{"formula": "ordered Ga₀.₅Al₀.₅Sb", "sg": "#122", "xc": "HSE06", "computed band-gap energy [eV]": 1.4}
{"formula": "Al2 C1 S1", "sg": "#122", "xc": "HSE06", "computed band-gap energy [eV]": 2.5}
{"formula": "Al7 N16 Ti8 Zr1", "sg": "#2", "xc": "r2SCAN", "computed band-gap energy [eV]": 0.0}
{"formula": "ordered ScSe₀.₂S₀.₈", "sg": "#166", "xc": "r2SCAN", "computed band-gap energy [eV]": 0.0}